Computed values

AgBa$_{4}$Ge (No. 15); r2SCAN+SOC; average DOS within approximately ±0.4 eV of the Fermi level: 0.870 states/eV per atom
ordered Mg$_{0.5}$Cd$_{0.5}$Te$_{0.75}$S$_{0.25}$ (No. 8); GGA-PBEsol; K$_{0}$: 42 GPa
CrTa$_{2}$B$_{6}$ (No. 191), substitutional Al on the B site (site 1 of 2), 1/24 substitution; GGA-PBEsol; energy of substitution: 4.55 eV
SnCdPb$_{3}$Te$_{5}$ (No. 8); r²SCAN (remark: doubtful); m$_{e}$*: 0.13 m_0
Y2PtIn (P4/mmm), (110) surface, 5.0 Å film; HSE; average DOS within approximately ±0.2 eV of the Fermi level: 0.669 states/eV per atom
Cs$_{2}$PSe$_{5}$ (No. 2), substitutional Te on the P site, 1/4 substitution; r2SCAN+D3(BJ); calculated widest band gap in the vicinity of the Fermi level: 1.051 eV; calculated electronic gap between occupied and empty levels: 0.417 eV
TaHf$_{2}$SSe$_{5}$ (No. 8); r2SCAN+D3(BJ); calculated bandgap energy: 0.00 eV
Pb$_{6}$SSe$_{2}$Te$_{3}$ (No. 156); MVS; calculated widest band gap in the vicinity of the Fermi level: 0.780 eV; calculated electronic gap between occupied and empty levels: 0.780 eV
RhPt4, (110) film, about 9 Å thick ({210} on the underlying cubic axes); HSE; calculated bandgap energy: 0.00 eV
TiCu4 (Pnma), (001) surface, 12.8 Å film; BEEF-vdW (remark: doubtful: it includes the strain energy of another functional's geometry); surface energy σ: 1.69 J/m²
Ni$_{6}$Pt$_{5}$Mn(010) surface (No. 65), 16.8 Å thick film; GAM (remark: doubtful: it includes the strain energy of another functional's geometry); surface energy σ: 1.75 J/m²
Nb$_{4}$Ba$_{5}$LiO$_{15}$ (No. 166), substitutional N on the O site (site 1 of 3), 1/15 substitution; HSE; energy of substitution: 2.64 eV
Hf5Co2Sb (Fmmm), neutral Sb vacancy, 32-atom cell; HSE; average DOS within approximately ±0.4 eV of the Fermi level: 0.662 states/eV per atom
TaAlBa$_{2}$O$_{6}$ (No. 166), substitutional Zn on the Al site (site 1 of 2), 1/4 substitution; HSE; calculated widest band gap in the vicinity of the Fermi level: 4.579 eV; calculated electronic gap between occupied and empty levels: 0.000 eV; net μ$_{spin}$ per cell: 1 Bohr magnetons; largest local spin magnetic moment μ$_{spin}$: 0.115 Bohr magnetons
PdIr$_{2}$Y$_{4}$ (No. 166); HSE; average DOS within approximately ±0.2 eV of the Fermi level: 0.414 states/eV per atom
ZrF$_{4}$(001) surface (No. 14), 15.3 Å thick film; r²SCAN; surface energy σ: 0.71 J/m²